Simulation summary

According to RPBE, cobalt cluster (n = 6) on a bare TiN(111) substrate with an titanium-terminated surface (lowest form found, unreacted with the surface) (remark: the same calculation in r2SCAN+rVV10 missed its lab check; the slab's magnetism may be an artefact) has an energy gain per atom on clustering of isolated adatoms (positive if clustering is favorable) of 0.26 eV, an energy required to detach a single atom from the cluster onto the bare surface as an isolated adatom of 0.56 eV, an energy per atom above the bulk-metal reference of 0.13 eV, an E_b = (E_slab + n E_atom − E_cluster/slab)/n of 4.23 eV, an energy cost of dividing into two surface-bound clusters with 4 and 2 atoms of 0.95 eV and an energy cost of dividing into two surface-bound clusters with 3 and 3 atoms of 0.97 eV. At the PBEsol level, Sb_2 on the (101) face of α-cristobalite SiO2, single silanol number 4.9 OH/nm² (lowest form found, unreacted with the surface) (remark: the same calculation in r2SCAN+rVV10 missed its lab check) shows an energy gain per atom on clustering of isolated adatoms (positive if clustering is favorable) of 1.79 eV, an energy required to detach a single atom from the cluster onto the bare surface as an isolated adatom of 3.58 eV and an E_b = (E_slab + n E_atom − E_cluster/slab)/n of 1.83 eV. At the HSE06+D3(BJ)//r2SCAN+rVV10 level, Zn6 cluster on H-terminated Si(111) (one H per top Si atom) (lowest form found, unreacted with the surface) (remark: the same calculation in r2SCAN+rVV10 missed its lab check; a larger cell may hold a lower, longer shape; rests on an intact structure that is metastable against reacting with the surface) shows an energy gain per atom on clustering of isolated adatoms (positive if clustering is favorable) of 0.16 eV, an E_b = (E_slab + n E_atom − E_cluster/slab)/n of 0.41 eV and an energy cost of dividing into two surface-bound clusters with 4 and 2 atoms of 0.40 eV. At the RPBE level, a 6-atom Ir cluster on W(110) (lowest form found, unreacted with the surface) (remark: the same calculation in r2SCAN+rVV10 missed its lab check) shows an energy gain per atom on clustering of isolated adatoms (positive if clustering is favorable) of 0.16 eV, an energy required to detach a single atom from the cluster onto the bare surface as an isolated adatom of 0.19 eV, an energy per atom above the bulk-metal reference of -0.63 eV, an E_b = (E_slab + n E_atom − E_cluster/slab)/n of 7.16 eV, an energy cost of dividing into two surface-bound clusters with 4 and 2 atoms of 0.56 eV and an energy cost of dividing into two surface-bound clusters with 3 and 3 atoms of 0.63 eV. According to HSE06+D3(BJ)//r2SCAN+rVV10, Ru_6 on single-layer MoS2 (lowest form found, unreacted with the surface) (remark: the same calculation in r2SCAN+rVV10 missed its lab check; its magnetic state differs between methods) has an energy gain per atom on clustering of isolated adatoms (positive if clustering is favorable) of 1.00 eV and an E_b = (E_slab + n E_atom − E_cluster/slab)/n of 3.70 eV.